Computed values

Q: What does DFT (LDA) give for Ta2W4Mo (No. 166)?
A: The DOS near EF (about ±0.4 eV) is 0.420 states/eV per atom.

Task: estimate the r²SCAN+rVV10 result for a neutral missing Sn atom (v_{Sn}) in CdSnBi2 (No. 122) (calculated in a cell of 32 atoms).
Answer: DOS near EF (about ±0.4 eV) 0.442 states/eV per atom

Q: What does optB88-vdW give for a neutral Sc vacancy in ScHfN (P3m1) (27-atom cell)?
A: The DOS near EF (about ±0.4 eV) is 0.724 states/eV per atom.

Q: What does MS-PBEl give for InAg6Al (No. 123)?
A: The DOS near EF (about ±0.4 eV) is 0.278 states/eV per atom.

Q: What does DFT-PBEsol give for Mo substituting for Mn in MnPt4PdAs (P4/mmm) (1 in 4)?
A: The DOS near EF (about ±0.4 eV) is 0.451 states/eV per atom, the spin polarization P close to the Fermi level is 8.47 %, the cell spin magnetic moment is 14.78 Bohr magnetons and the largest local magnetic moment (spin contribution) is 4.082 Bohr magnetons.

Q: What does DFT-PBEsol give for a neutral Co-on-Al antisite defect (Co_{Al}) (site 5 of 5) in CoPtNi3Al5 (No. 99) (calculated in a cell of 40 atoms)?
A: The DOS near EF (about ±0.4 eV) is 0.561 states/eV per atom, the spin polarization P close to the Fermi level is -13.09 %, the cell spin magnetic moment is 1.078 Bohr magnetons and the largest local magnetic moment (spin contribution) is 1.224 Bohr magnetons.

Q: What does r²SCAN+rVV10 give for a neutral Zr-on-Al antisite defect (Zr_{Al}) (site 2 of 3) in Zr2NiAl8 (No. 123) (calculated in a cell of 44 atoms)?
A: The DOS near EF (about ±0.4 eV) is 0.349 states/eV per atom.

Task: estimate the DFT-PBEsol result for Ti3Nb2CN4 (C2/m).
Answer: DOS near EF (about ±0.4 eV) 0.396 states/eV per atom